Relaxed structures from a DFT study of these cases:
- an O vacancy with added H and F near the interface of amorphous Al2O3 on β-Ga2O3(-201)
- an O vacancy near the interface of amorphous Al2O3 on β-Ga2O3(-201)

They can include metastable forms and reference structures, such as a clean host or a free molecule. Learned potentials proposed many of the starting structures, and made any amorphous part.

A periodic cell (Al48FGa60HO161, charge +2), relaxed in r2SCAN:
271
Lattice="10.5862 0 0 0.3246 10.5813 0 0 0 25.3893" pbc="T T T"
Al 0.461 9.93 0.036
Ga 5.969 8.679 0.137
Ga 3.683 6.653 0.231
Ga 7.831 0.144 0.431
Ga 9.882 2.253 0.354
Ga 1.698 4.229 0.444
O 3.386 4.85 0.816
O 5.451 6.941 0.791
O 7.61 9.071 1.033
O 0.992 2.664 1.079
O 0.407 5.509 1.073
O 4.764 9.951 1.103
O 9.592 0.469 1.18
O 3.886 1.911 1.235
O 6.21 4.015 1.151
O 8.393 6.131 1.166
O 6.652 1.434 1.255
O 2.609 7.692 1.282
O 10.49 8.491 1.311
O 1.849 10.428 1.314
O 8.821 3.386 1.41
Ga 6.465 5.881 2.022
Ga 4.346 3.759 2.087
Ga 2.082 1.6 2.232
Ga 1.043 7.183 2.246
Ga 8.696 8.022 2.19
Ga 3.214 9.274 2.167
Ga 5.072 0.792 2.417
Ga 7.276 2.897 2.476
Ga 9.388 4.944 2.483
Ga 10.847 10.111 2.634
O 4.946 5.306 3.129
O 2.77 3.208 3.164
O 7.128 7.359 3.16
O 3.322 0.385 3.298
O 5.512 2.524 3.331
O 9.902 6.714 3.261
O 7.67 4.636 3.356
O 2.077 6.032 3.433
O 4.29 8.19 3.421
O 1.496 8.831 3.409
O 0.634 1.075 3.493
O 9.265 9.446 3.461
O 6.459 10.258 3.511
O 8.328 1.769 3.603
O 10.526 3.929 3.578
Ga 3.791 6.495 3.951
Ga 5.992 8.536 4.009
Ga 10.014 2.263 4.149
Ga 1.666 4.357 4.067
Ga 7.799 0.103 4.154
Ga 9.763 6.885 5.128
Ga 3.203 0.526 5.15
Ga 5.389 2.652 5.186
Ga 7.568 4.771 5.201
Ga 1.392 8.957 5.245
O 4.899 0.969 5.729
O 9.268 5.216 5.741
O 7.079 3.091 5.766
O 0.852 7.288 5.756
O 3.07 9.445 5.766
O 4.234 3.844 5.941
O 1.5 4.491 5.938
O 6.42 5.966 5.946
O 3.672 6.612 5.866
O 5.871 8.718 5.899
O 7.698 0.267 6
O 2.074 1.717 5.972
O 9.88 2.392 6.003
O 8.621 8.059 5.953
O 10.808 10.169 5.992
Ga 4.86 5.388 6.926
Ga 1.911 6.238 6.949
Ga 7.062 7.496 6.943
Ga 4.109 8.358 6.933
Ga 0.517 1.138 6.98
Ga 8.118 2.03 7.009
Ga 2.691 3.256 6.962
Ga 10.301 4.146 6.979
Ga 9.245 9.593 6.977
Ga 6.264 10.489 6.967
O 9.33 0.782 8.013
O 6.564 1.444 8.025
O 0.931 2.904 7.997
O 8.749 3.57 8.031
O 3.115 5.028 7.982
O 0.364 5.657 8.02
O 5.288 7.132 7.967
O 2.542 7.781 7.971
O 7.472 9.237 7.987
O 4.733 9.893 7.996
O 1.541 0.086 8.25
O 3.721 2.208 8.227
O 5.889 4.339 8.222
O 8.084 6.444 8.228
O 10.271 8.544 8.242
Ga 3.252 0.514 8.754
Ga 5.412 2.655 8.77
Ga 7.584 4.77 8.772
Ga 9.788 6.857 8.771
Ga 1.393 8.968 8.763
Ga 0.812 3.049 9.838
Ga 2.985 5.166 9.833
Ga 5.172 7.275 9.814
Ga 7.361 9.377 9.831
Ga 9.217 0.911 9.854
O 2.495 3.497 10.438
O 4.665 5.618 10.44
O 6.853 7.711 10.433
O 0.303 1.389 10.46
O 9.033 9.828 10.456
O 3.141 0.658 10.634
O 4.013 8.454 10.613
O 1.259 9.109 10.641
O 6.209 10.575 10.629
O 8.071 2.102 10.676
O 5.31 2.786 10.651
O 10.242 4.23 10.658
O 7.483 4.896 10.659
O 1.839 6.353 10.661
O 9.673 6.995 10.655
Ga 1.369 0.287 11.621
Ga 6.493 1.527 11.63
Ga 8.684 3.662 11.632
Ga 2.469 7.886 11.643
Ga 4.652 9.988 11.604
Ga 3.554 2.423 11.652
Ga 5.701 4.55 11.651
Ga 0.281 5.778 11.652
Ga 7.893 6.643 11.653
Ga 10.099 8.75 11.66
O 4.766 1.199 12.729
O 2.011 1.813 12.664
O 6.922 3.317 12.724
O 4.163 3.964 12.695
O 6.348 6.062 12.709
O 8.55 8.154 12.688
O 2.887 9.624 12.663
O 10.714 10.309 12.662
O 9.113 5.43 12.754
O 0.689 7.557 12.787
O 5.679 8.93 12.845
O 7.509 0.483 12.906
O 1.294 4.716 12.879
O 9.671 2.663 12.962
O 3.464 6.868 12.951
Ga 9.224 0.931 13.361
Ga 0.843 3.021 13.352
Ga 2.982 5.169 13.443
Ga 5.174 7.27 13.437
Ga 7.377 9.349 13.372
Al 6.689 3.443 14.447
Al 2.806 9.738 14.42
Al 4.694 1.219 14.514
Al 9.126 5.691 14.499
Al 0.582 7.683 14.587
O 4.451 10.178 14.946
F 8.383 4.046 14.989
O 6.323 1.819 15.072
O 10.742 6.018 15.113
O 1.323 0.261 15.165
O 9.115 1.044 15.236
O 0.813 2.905 15.217
O 2.173 8.257 15.163
O 7.274 9.479 15.24
O 5.641 4.607 15.259
O 2.868 5.078 15.263
O 7.99 6.728 15.332
O 5.307 7.402 15.297
O 3.589 2.344 15.365
O 9.99 8.791 15.414
Al 1.98 1.712 15.988
Al 6.411 6.17 16.001
Al 7.263 0.561 16.059
Al 4.048 3.954 16.126
Al 5.528 9.048 16.147
Al 10.579 10.365 16.154
Al 9.913 2.673 16.257
Al 1.379 5.196 16.442
Al 8.465 8.293 16.431
O 5.642 0.114 17.032
Al 2.352 8.309 16.97
O 8.182 2.521 17.098
O 0.129 1.357 17.18
O 10.494 4.186 17.172
O 1.506 6.792 17.34
O 6.722 8.04 17.33
O 3.957 9.046 17.255
O 8.646 10.284 17.278
O 2.642 4.173 17.425
O 6.978 5.279 17.416
O 2.639 1.036 17.547
O 1.057 9.467 17.453
O 5.095 3.584 17.698
O 9.322 7.227 17.706
Al 4.111 0.121 17.923
H 8.595 2.158 17.903
Al 6.909 3.556 18.207
Al 1.125 0.415 18.313
Al 8.266 5.971 18.403
Al 0.352 7.45 18.716
Al 3.774 4.12 18.753
Al 7.698 0.389 18.917
Al 10.245 4.135 18.94
O 8.485 4.277 19.03
O 6.643 1.897 19.063
Al 6.572 8.198 19.133
O 10.701 5.769 19.557
O 2.073 7.91 19.613
O 4.4 0.423 19.656
O 4.135 5.572 19.66
O 7.474 6.777 19.743
O 4.88 8.323 19.712
O 0.465 2.868 19.84
O 7.493 9.537 19.771
O 9.099 0.69 19.873
O 10.279 8.59 19.935
O 1.154 0.166 19.974
O 3.467 2.908 19.99
Al 5.215 2.058 20.248
Al 3.562 7.173 20.152
Al 1.928 3.051 20.838
Al 4.411 9.705 20.811
Al 10.497 1.264 20.913
O 5.826 3.722 20.865
Al 1.213 9.098 20.887
Al 9.049 9.554 20.939
Al 5.024 5.29 21.324
Al 0.323 5.822 21.324
Al 7.98 6.475 21.431
O 1.662 4.655 21.661
O 9.244 5.225 21.836
O 4.074 6.84 21.816
O 2.91 9.411 21.768
O 5.428 1.47 21.934
O 10.582 10.229 21.921
O 1.548 1.808 21.961
O 0.907 7.332 22.002
O 8.647 8.006 21.962
O 6.391 6.222 22.079
O 5.545 9.302 22.084
O 9.481 2.196 22.224
O 8.138 10.542 22.313
Al 5.616 3.112 22.748
O 4.284 4.354 22.702
Al 6.156 0.057 22.755
Al 5.475 7.63 22.849
Al 8.893 3.72 22.903
Al 9.246 0.645 23.238
Al 2.658 4.747 23.167
O 7.187 3.691 23.464
Al 3.1 9.402 23.572
Al 1.732 1.711 23.689
Al 0.984 7.359 23.747
Al 8.623 8.262 23.722
O 6.91 7.943 24.003
O 3.055 0.524 24.096
O 2.067 3.399 24.146
O 2.204 6.121 24.205
O 9.873 7.018 24.248
O 4.262 8.15 24.192
O 1.519 8.947 24.261
O 0.229 1.019 24.358
O 5.272 2.4 24.387
O 9.753 4.129 24.408
O 9.407 9.717 24.406
O 6.192 10.486 24.501
O 8.256 1.665 24.67
Al 4.486 0.962 25.15
Al 6.813 2.871 25.144
Al 9.587 5.635 25.309

A periodic cell (Al48FGa60HO161, charge +2), relaxed in r2SCAN:
271
Lattice="10.5862 0 0 0.3246 10.5813 0 0 0 25.3893" pbc="T T T"
Al 0.446 9.927 0.028
Ga 5.955 8.674 0.144
Ga 3.669 6.652 0.235
Ga 9.869 2.248 0.339
Ga 7.811 0.141 0.422
Ga 1.689 4.218 0.466
O 3.377 4.849 0.812
O 5.437 6.939 0.793
O 7.61 9.06 1.016
O 0.979 2.645 1.07
O 0.394 5.494 1.075
O 4.758 9.953 1.101
O 9.58 0.462 1.157
O 3.878 1.908 1.241
O 6.195 4.018 1.162
O 8.385 6.123 1.161
O 6.65 1.439 1.252
O 2.597 7.696 1.278
O 10.482 8.488 1.299
O 1.839 10.426 1.306
O 8.797 3.386 1.382
Ga 6.455 5.88 2.025
Ga 4.341 3.761 2.09
Ga 2.074 1.596 2.234
Ga 1.035 7.187 2.249
Ga 8.691 8.021 2.188
Ga 3.205 9.274 2.171
Ga 5.062 0.795 2.427
Ga 7.269 2.899 2.484
Ga 9.38 4.945 2.482
Ga 10.84 10.113 2.625
O 4.938 5.308 3.131
O 2.756 3.214 3.151
O 7.121 7.36 3.152
O 3.314 0.383 3.299
O 5.506 2.523 3.334
O 9.897 6.717 3.257
O 7.67 4.635 3.357
O 2.073 6.033 3.426
O 4.287 8.19 3.415
O 1.489 8.834 3.404
O 9.258 9.449 3.448
O 0.626 1.074 3.485
O 6.46 10.255 3.5
O 8.33 1.766 3.591
O 10.522 3.925 3.563
Ga 3.785 6.497 3.955
Ga 5.988 8.536 4.011
Ga 1.659 4.36 4.068
Ga 7.796 0.103 4.154
Ga 10.012 2.263 4.152
Ga 9.768 6.891 5.129
Ga 3.206 0.529 5.156
Ga 5.391 2.656 5.192
Ga 7.572 4.776 5.205
Ga 1.393 8.964 5.244
O 4.906 0.968 5.721
O 9.276 5.217 5.73
O 0.86 7.291 5.747
O 7.086 3.092 5.756
O 3.075 9.444 5.758
O 4.237 3.851 5.936
O 1.502 4.496 5.934
O 6.424 5.974 5.94
O 3.675 6.617 5.865
O 8.626 8.068 5.946
O 5.875 8.723 5.896
O 7.702 0.272 5.995
O 2.076 1.725 5.964
O 9.884 2.399 6
O 10.809 10.178 5.982
Ga 4.866 5.395 6.927
Ga 7.069 7.503 6.944
Ga 4.114 8.365 6.936
Ga 0.521 1.144 6.98
Ga 8.124 2.037 7.009
Ga 2.695 3.263 6.963
Ga 10.307 4.154 6.981
Ga 1.916 6.246 6.95
Ga 9.252 9.6 6.977
Ga 6.271 10.495 6.969
O 9.338 0.79 8.007
O 6.568 1.454 8.014
O 0.938 2.911 7.995
O 8.753 3.58 8.021
O 3.123 5.035 7.979
O 0.37 5.668 8.013
O 5.297 7.141 7.965
O 2.548 7.788 7.969
O 7.482 9.245 7.985
O 4.736 9.901 7.99
O 1.551 0.088 8.238
O 3.732 2.212 8.215
O 5.902 4.344 8.21
O 8.097 6.451 8.219
O 10.286 8.55 8.232
Ga 3.258 0.522 8.755
Ga 5.42 2.663 8.769
Ga 7.593 4.78 8.774
Ga 9.799 6.867 8.774
Ga 1.404 8.975 8.771
Ga 0.825 3.058 9.841
Ga 3.003 5.176 9.833
Ga 5.192 7.286 9.817
Ga 7.383 9.389 9.834
Ga 9.236 0.921 9.851
O 2.513 3.504 10.423
O 4.688 5.625 10.431
O 6.876 7.721 10.425
O 9.06 9.835 10.444
O 0.324 1.393 10.453
O 5.901 0.01 10.613
O 3.148 0.666 10.631
O 5.324 2.797 10.643
O 10.255 4.246 10.645
O 4.035 8.466 10.617
O 1.287 9.116 10.646
O 8.087 2.12 10.656
O 7.502 4.912 10.654
O 1.86 6.361 10.663
O 9.697 7.013 10.653
Ga 1.393 0.302 11.632
Ga 6.513 1.543 11.619
Ga 3.559 2.438 11.649
Ga 8.7 3.675 11.626
Ga 4.676 10.004 11.604
Ga 5.721 4.562 11.653
Ga 0.301 5.784 11.653
Ga 7.916 6.664 11.657
Ga 2.492 7.895 11.652
Ga 10.123 8.759 11.663
O 4.768 1.2 12.701
O 2.014 1.838 12.666
O 6.939 3.33 12.711
O 4.177 3.975 12.681
O 9.146 5.46 12.741
O 6.37 6.08 12.701
O 8.568 8.182 12.683
O 2.927 9.639 12.682
O 10.746 10.315 12.655
O 0.725 7.563 12.791
O 5.707 8.953 12.849
O 7.541 0.495 12.879
O 9.685 2.674 12.947
O 1.313 4.717 12.879
O 3.493 6.872 12.95
Ga 9.255 0.939 13.336
Ga 0.845 3.034 13.397
Ga 3.001 5.174 13.442
Ga 5.201 7.29 13.436
Ga 7.403 9.376 13.398
Al 6.725 3.452 14.449
Al 2.88 9.744 14.443
Al 4.712 1.246 14.48
Al 9.154 5.72 14.491
Al 0.646 7.671 14.593
F 8.383 4.113 14.934
O 6.324 1.815 15.006
O 4.523 10.213 14.995
O 0.19 6.012 15.119
O 1.387 0.261 15.176
O 9.191 0.994 15.209
O 5.651 4.624 15.219
O 2.244 8.25 15.167
O 3.595 2.364 15.326
O 0.774 2.906 15.256
O 2.881 5.082 15.262
O 8.027 6.777 15.311
O 5.355 7.435 15.293
O 7.317 9.548 15.257
O 10.065 8.775 15.415
Al 7.431 0.725 16.047
Al 1.991 1.748 15.981
Al 6.453 6.175 15.958
Al 4.079 3.959 16.102
Al 10.652 10.345 16.142
Al 5.633 9.082 16.154
Al 9.828 2.612 16.375
Al 1.383 5.166 16.441
Al 8.516 8.342 16.439
O 8.053 2.392 16.941
Al 2.428 8.288 16.967
O 5.806 0.136 17.186
O 0.195 1.324 17.199
O 10.489 4.162 17.202
O 7.018 5.259 17.349
O 1.548 6.78 17.348
O 6.763 8.05 17.333
O 4.027 9.071 17.265
O 8.74 10.218 17.251
O 2.658 4.152 17.416
O 2.735 1.07 17.528
O 1.147 9.456 17.457
O 5.126 3.568 17.657
O 9.348 7.215 17.704
Al 4.194 0.145 17.933
Al 7.018 3.438 18.059
Al 1.266 0.41 18.272
Al 8.262 5.951 18.369
Al 7.533 0.409 18.737
Al 3.818 4.109 18.723
Al 0.36 7.433 18.699
Al 10.227 4.118 18.953
O 8.478 4.254 18.997
O 6.634 1.926 19.132
Al 6.578 8.19 19.121
H 9.663 0.029 19.237
O 10.697 5.764 19.567
O 2.062 7.903 19.638
O 4.394 0.428 19.683
O 9.102 0.663 19.718
O 4.141 5.557 19.665
O 7.484 6.77 19.727
O 4.886 8.311 19.72
O 7.498 9.557 19.737
O 1.095 0.181 19.936
O 0.464 2.878 19.886
O 10.257 8.63 19.903
O 3.483 2.922 19.991
Al 3.563 7.159 20.146
Al 5.224 2.082 20.289
Al 1.953 3.087 20.844
Al 4.406 9.696 20.812
Al 1.197 9.086 20.886
Al 10.57 1.309 20.965
O 5.811 3.717 20.96
Al 8.97 9.48 20.968
Al 5.002 5.283 21.347
Al 0.311 5.819 21.328
Al 7.957 6.44 21.415
O 1.66 4.671 21.68
O 9.231 5.21 21.834
O 4.051 6.844 21.819
O 2.888 9.432 21.762
O 10.542 10.25 21.872
O 5.397 1.47 21.971
O 1.56 1.823 21.963
O 0.863 7.35 21.999
O 8.618 7.975 21.972
O 6.372 6.226 22.076
O 5.532 9.297 22.092
O 9.45 2.184 22.186
O 8.113 10.547 22.268
Al 6.136 0.059 22.758
Al 5.598 3.124 22.779
O 4.267 4.377 22.753
Al 8.874 3.711 22.9
Al 5.456 7.625 22.852
Al 9.218 0.634 23.225
Al 2.641 4.757 23.195
O 7.182 3.697 23.493
Al 3.089 9.404 23.57
Al 1.733 1.712 23.704
Al 0.964 7.362 23.749
Al 8.603 8.224 23.746
O 6.888 7.93 24.008
O 3.051 0.524 24.101
O 2.051 3.4 24.157
O 2.181 6.136 24.211
O 9.858 6.993 24.25
O 4.246 8.152 24.193
O 1.502 8.953 24.246
O 0.215 1.014 24.33
O 5.266 2.402 24.412
O 9.757 4.106 24.395
O 9.394 9.7 24.373
O 6.197 10.483 24.505
O 8.245 1.646 24.645
Al 4.484 0.958 25.161
Al 6.81 2.871 25.164
Al 9.577 5.606 25.31

A periodic cell (Al48FGa60HO161, charge +2), relaxed in r2SCAN:
271
Lattice="10.5862 0 0 0.3246 10.5813 0 0 0 25.3893" pbc="T T T"
Al 0.443 9.93 0.028
Ga 5.951 8.676 0.144
Ga 3.668 6.655 0.231
Ga 9.868 2.248 0.341
Ga 7.81 0.14 0.422
Ga 1.689 4.218 0.47
O 3.376 4.851 0.819
O 5.435 6.938 0.794
O 7.607 9.061 1.021
O 0.98 2.646 1.076
O 0.393 5.494 1.077
O 4.758 9.953 1.106
O 9.579 0.461 1.162
O 3.879 1.908 1.246
O 6.199 4.016 1.165
O 8.384 6.122 1.163
O 6.651 1.436 1.258
O 2.599 7.695 1.282
O 10.483 8.487 1.3
O 1.84 10.426 1.308
O 8.804 3.384 1.391
Ga 6.457 5.879 2.021
Ga 4.343 3.76 2.09
Ga 2.077 1.594 2.236
Ga 1.037 7.185 2.248
Ga 8.692 8.019 2.186
Ga 3.206 9.272 2.17
Ga 5.067 0.791 2.426
Ga 7.274 2.896 2.484
Ga 9.386 4.942 2.481
Ga 10.844 10.11 2.625
O 4.944 5.303 3.134
O 2.762 3.21 3.158
O 7.125 7.355 3.153
O 3.319 0.38 3.301
O 5.512 2.519 3.338
O 9.902 6.713 3.257
O 7.676 4.63 3.36
O 2.076 6.031 3.429
O 4.29 8.187 3.418
O 1.494 8.83 3.403
O 9.263 9.444 3.448
O 0.632 1.069 3.487
O 6.462 10.253 3.506
O 8.334 1.765 3.599
O 10.527 3.923 3.568
Ga 3.79 6.494 3.952
Ga 5.993 8.532 4.008
Ga 1.664 4.357 4.068
Ga 7.802 0.099 4.152
Ga 10.019 2.259 4.15
Ga 9.779 6.881 5.129
Ga 3.216 0.518 5.156
Ga 5.404 2.645 5.193
Ga 7.588 4.766 5.205
Ga 1.405 8.954 5.242
O 4.915 0.96 5.728
O 9.29 5.208 5.735
O 0.872 7.281 5.747
O 7.096 3.085 5.764
O 3.087 9.433 5.759
O 1.516 4.487 5.937
O 3.688 6.604 5.867
O 8.636 8.061 5.94
O 5.884 8.709 5.896
O 7.713 0.262 5.995
O 2.088 1.714 5.969
O 9.905 2.39 6.001
O 4.254 3.837 5.952
O 6.44 5.959 5.951
O 10.821 10.166 5.979
Ga 4.879 5.386 6.93
Ga 1.926 6.238 6.95
Ga 7.085 7.495 6.941
Ga 4.125 8.351 6.934
Ga 0.534 1.13 6.979
Ga 8.141 2.022 7.003
Ga 2.704 3.251 6.965
Ga 10.329 4.144 6.983
Ga 9.267 9.586 6.974
Ga 6.284 10.48 6.966
O 9.356 0.776 7.999
O 6.581 1.442 8.012
O 0.965 2.907 8.012
O 8.775 3.564 8.012
O 3.134 5.023 7.985
O 0.386 5.658 8.016
O 5.308 7.125 7.972
O 2.563 7.774 7.97
O 7.493 9.232 7.982
O 4.751 9.884 7.989
O 1.563 0.069 8.23
O 3.735 2.199 8.226
O 5.913 4.339 8.231
O 8.119 6.447 8.211
O 10.297 8.534 8.232
Ga 3.268 0.5 8.746
Ga 7.623 4.771 8.743
Ga 5.428 2.648 8.75
Ga 9.816 6.854 8.79
Ga 1.415 8.959 8.773
Ga 9.264 0.912 9.843
Ga 2.998 5.176 9.829
Ga 5.207 7.278 9.82
Ga 7.398 9.369 9.832
Ga 0.867 3.05 9.863
O 0.358 1.377 10.435
O 4.681 5.612 10.446
O 6.893 7.702 10.43
O 9.073 9.828 10.433
O 2.564 3.502 10.477
O 3.16 0.637 10.621
O 8.111 2.123 10.617
O 5.319 2.789 10.639
O 10.298 4.248 10.65
O 7.55 4.913 10.624
O 4.04 8.441 10.62
O 1.292 9.101 10.643
O 6.229 10.579 10.596
O 1.863 6.361 10.653
O 9.708 6.998 10.668
Ga 5.814 4.565 11.523
Ga 1.392 0.28 11.634
Ga 6.559 1.516 11.578
Ga 3.591 2.362 11.639
Ga 8.741 3.668 11.632
Ga 4.684 9.977 11.601
Ga 0.329 5.777 11.688
Ga 7.952 6.659 11.688
Ga 2.496 7.873 11.665
Ga 10.13 8.754 11.662
O 6.971 3.322 12.634
O 10.74 10.308 12.647
O 4.747 1.16 12.705
O 2.048 1.816 12.661
O 6.381 6.048 12.682
O 8.576 8.186 12.682
O 2.91 9.603 12.674
O 7.545 0.486 12.847
O 9.171 5.425 12.77
O 0.731 7.547 12.792
O 5.719 8.931 12.828
O 9.748 2.636 12.872
O 4.407 3.881 12.914
O 1.416 4.683 12.851
O 3.526 6.813 12.938
Ga 9.249 0.945 13.335
Ga 0.877 3.022 13.395
Ga 5.223 7.275 13.434
Ga 7.406 9.376 13.399
Ga 3.064 5.139 13.515
Al 5.965 3.44 14.054
Al 2.797 9.715 14.435
Al 4.599 1.153 14.508
Al 9.192 5.61 14.555
Al 0.599 7.676 14.602
O 6.166 1.863 14.914
O 4.445 10.127 14.972
O 1.319 0.251 15.148
F 8.838 3.986 15.127
O 0.219 6.02 15.126
O 9.117 1.024 15.183
O 0.764 2.922 15.231
O 2.197 8.233 15.18
O 7.274 9.56 15.24
O 3.526 2.338 15.346
O 5.537 4.634 15.252
O 2.853 5.06 15.311
O 8.019 6.693 15.301
O 5.37 7.416 15.287
O 10.01 8.782 15.404
Al 6.436 6.105 15.919
Al 7.337 0.803 16.009
Al 1.888 1.728 15.988
Al 4.004 3.926 16.191
Al 5.598 9.07 16.155
Al 10.536 10.375 16.162
Al 9.73 2.723 16.27
Al 8.476 8.347 16.438
Al 1.357 5.189 16.476
O 7.98 2.341 16.973
Al 2.375 8.319 16.984
O 5.722 0.177 17.099
O 0.151 1.381 17.144
O 10.504 4.184 17.219
O 8.717 10.237 17.217
O 6.755 8.1 17.338
O 3.988 9.072 17.277
O 6.958 5.259 17.363
O 1.516 6.805 17.374
O 2.678 1.072 17.526
O 2.635 4.186 17.482
O 1.083 9.488 17.456
O 5.085 3.543 17.698
O 9.314 7.218 17.704
Al 4.146 0.159 17.922
Al 6.978 3.432 18.048
Al 1.191 0.452 18.261
Al 8.222 5.952 18.359
Al 7.584 0.463 18.719
Al 0.324 7.436 18.705
Al 3.803 4.125 18.774
Al 10.212 4.124 18.95
O 8.459 4.258 18.978
Al 6.58 8.227 19.122
O 6.623 1.926 19.151
H 9.997 10.572 19.287
O 10.674 5.776 19.579
O 2.053 7.924 19.648
O 4.378 0.442 19.671
O 9.128 0.686 19.706
O 4.138 5.577 19.69
O 7.471 6.79 19.725
O 4.887 8.329 19.727
O 7.51 9.598 19.72
O 1.085 0.199 19.932
O 0.447 2.891 19.898
O 10.241 8.65 19.903
O 3.469 2.931 20.026
Al 3.559 7.183 20.154
Al 5.213 2.084 20.291
Al 4.399 9.717 20.809
Al 1.933 3.095 20.857
Al 1.193 9.105 20.878
Al 10.56 1.321 20.966
O 5.797 3.727 20.971
Al 8.953 9.487 20.974
Al 0.298 5.826 21.333
Al 4.994 5.298 21.359
Al 7.946 6.447 21.408
O 1.647 4.679 21.692
O 9.217 5.217 21.84
O 4.045 6.863 21.831
O 2.881 9.45 21.763
O 10.53 10.26 21.872
O 5.383 1.476 21.977
O 1.545 1.828 21.972
O 0.851 7.357 22.003
O 8.607 7.981 21.971
O 6.367 6.237 22.081
O 5.522 9.311 22.095
O 9.438 2.191 22.191
O 8.104 10.553 22.275
Al 6.127 0.069 22.762
Al 5.587 3.133 22.78
O 4.264 4.396 22.77
Al 8.864 3.718 22.901
Al 5.45 7.638 22.852
Al 9.211 0.641 23.225
Al 2.634 4.765 23.201
O 7.174 3.701 23.497
Al 3.085 9.411 23.569
Al 1.727 1.717 23.709
Al 0.959 7.37 23.749
Al 8.598 8.229 23.745
O 6.883 7.939 24.01
O 3.045 0.53 24.107
O 2.047 3.405 24.162
O 2.177 6.144 24.219
O 4.244 8.163 24.2
O 1.499 8.959 24.248
O 0.209 1.018 24.336
O 9.854 7 24.253
O 5.259 2.408 24.415
O 9.75 4.109 24.398
O 9.389 9.704 24.376
O 6.194 10.49 24.511
O 8.24 1.65 24.652
Al 4.48 0.962 25.161
Al 6.805 2.872 25.161
Al 9.576 5.61 25.309
